Computed values

| Formula | Case | Functional | Remark | e²qQ/h (⁹¹Zr) [MHz] |
|---|---|---|---|---|
| m-O<sub>2</sub>Zr | V<sub>O</sub>–Sc<sub>Zr</sub>, charge 0, spin 1/2, on the O site with 3 Zr at a mean 2.09 Å, about C1 symmetry, nucleus: Zr with 7 O at 2.06 to 2.27 Å, 3.4 Å from the atom with the most spin | DD-PBE0 on HSE06 geometries | not checked against measurements | -27.1 |